Computed values

We ran DFT-r2SCAN on a Zn atom (bonded to 4 O; 3.79 Å from the defect) at an O vacancy holding two H (charge 0; as two H on metals; the missing O was bonded to 4 In; nearest metals In at 2.1 Å, In at 2.2 Å, In at 2.7 Å, In at 3.0 Å and In at 3.5 Å) in amorphous In-Zn oxide (In:Zn = 2:1) (remark: not checked against measurements; a learned potential made the glass; the structure isn't a minimum in HSE06; with the core hole its sign may differ) and found that its initial-state Zn 1s binding energy relative to the average for zinc in the defect-free film is -0.43 eV and its initial-state ΔBE(Zn 1s) vs. the same atom without the defect is -0.23 eV. When a Zn atom (bonded to 4 O; 3.22 Å from the defect) at an O vacancy holding one H (charge +1; as H on metal; the missing O was bonded to 2 In and 1 Ga; nearest metals Ga at 2.0 Å, In at 2.1 Å, In at 2.7 Å, Ga at 3.0 Å and Zn at 3.3 Å) in amorphous InGaZnO4 of low density (5.53 g/cm³) is calculated with DFT-r2SCAN (remark: not checked against measurements; a learned potential made the glass; without the cell's charged background, about 0.2 eV higher per unit of positive charge; with the core hole its sign may differ), the initial-state Zn 1s binding energy relative to the average for zinc in the defect-free film is 0.11 eV and the initial-state ΔBE(Zn 1s) vs. the same atom without the defect is 0.09 eV. We ran DFT-r2SCAN on a Zn atom (bonded to 4 O; 3.79 Å from the defect) at an O vacancy (charge 0; the missing O was bonded to 2 In and 1 Ga; nearest metals In at 1.7 Å, In at 1.8 Å, Ga at 2.2 Å, In at 3.6 Å and Zn at 3.8 Å) in amorphous multicomponent oxide with In, Ga and Zn cations in a mole ratio of 10:1:1 (remark: not checked against measurements; a learned potential made the glass; it may ionize in a larger cell; with the core hole its sign may differ) and found that its initial-state Zn 1s binding energy relative to the average for zinc in the defect-free film is -0.19 eV and its initial-state ΔBE(Zn 1s) vs. the same atom without the defect is 0.04 eV. When a Zn atom (with a share of the trapped electrons; neighbours O at 1.92, 1.96 and 2.31 Å; nearest metal Ga at 2.60 Å; 1.61 Å from the defect) at an O vacancy (charge 0; the missing O was bonded to 1 Ga and 2 Zn; nearest metals Ga at 1.6 Å, Zn at 1.6 Å, Zn at 1.7 Å, Zn at 3.2 Å and Ga at 3.3 Å) in amorphous gallium zinc oxide with an atomic Ga:Zn ratio of 1:5 is calculated with DFT-r2SCAN (remark: not checked against measurements; a learned potential made the glass; with the core hole its sign may differ), the initial-state Zn 1s binding energy relative to the average for zinc in the defect-free film is 1.02 eV and the initial-state ΔBE(Zn 1s) vs. the same atom without the defect is 1.11 eV.